First-principles data

- beta-V2O5 in #11, nitrogen-on-oxygen substitution: r²SCAN+rVV10, against HSE06's band edges defect's classical barrier to capture 0.26 eV, peak energy of the acceptor's emission 0.82 eV